{"compound": "rhombohedral Sc4PdNi2Zn", "space_group": "R-3m", "system": "(10-10) surface plane, 3.9 Å thick", "method": "HSE06", "work function [eV]": 2.9}
{"compound": "orthorhombic ordered Sn1.5Ge2.5C", "space_group": "Imm2", "system": "(010) surface plane, 7.7 Å thick", "method": "r2SCAN", "work function [eV]": 4.5}
{"compound": "monoclinic Pd2Au2Cu", "space_group": "C2/m", "system": "(110) surface plane, 14.1 Å thick", "method": "r2SCAN", "work function [eV]": 4.9}
{"compound": "WIr2Ga", "system": "(110) film, approximately 10 Å thick, with Sn on the outermost Ga sites", "method": "PBEsol", "work function [eV]": 4.5}
{"compound": "tetragonal CaAuBi2", "space_group": "P4/nmm", "system": "(100) surface plane, 11.7 Å thick", "method": "HISS", "work function [eV]": 4.0}
{"compound": "tetragonal HfZr2TiN4", "space_group": "P4mm", "system": "(110) surface plane, 4.5 Å thick", "method": "PBEsol", "work function [eV]": 2.7}
{"compound": "tetragonal Zn7Al", "space_group": "I4/mmm", "system": "(100) surface plane, 9.7 Å thick", "method": "HISS", "work function [eV]": 4.5}
{"compound": "monoclinic Cu8Al3", "space_group": "C2/m", "system": "(100) surface plane, 8.0 Å thick", "method": "LDA", "work function [eV]": 4.7}
{"compound": "tetragonal CoPtNi2Al4", "space_group": "P4mm", "system": "(110) surface plane, 6.1 Å thick", "method": "PBEsol", "work function [eV]": 4.9}
{"compound": "CaAu2In2", "space_group": "I4/mmm", "system": "(100) surface, 6.5 Å film", "method": "HISS", "work function [eV]": 3.8}
{"compound": "monoclinic Pd4Cu3Sn2", "space_group": "C2/m", "system": "(001) surface plane, 15.9 Å thick", "method": "r2SCAN", "work function [eV]": 4.4}
{"compound": "monoclinic TiPd", "space_group": "P21/m", "system": "(010) surface plane, 6.8 Å thick", "method": "r2SCAN", "work function [eV]": 4.1}
{"compound": "monoclinic La2PdAl2", "space_group": "C2/m", "system": "(110) surface plane, 8.4 Å thick", "method": "OFR2", "work function [eV]": 3.2}
{"compound": "LaZnAl", "space_group": "Imm2", "system": "(100) surface, 4.6 Å film", "method": "r²SCAN+D4", "work function [eV]": 3.5}
{"compound": "rhombohedral Zn4Al", "space_group": "R-3m", "system": "(0001) surface plane, 10.9 Å thick", "method": "LDA", "work function [eV]": 4.5}
{"compound": "tetragonal Ti3Pd2", "space_group": "P4/mmm", "system": "(101) surface plane, 11.2 Å thick", "method": "PBEsol", "work function [eV]": 4.2}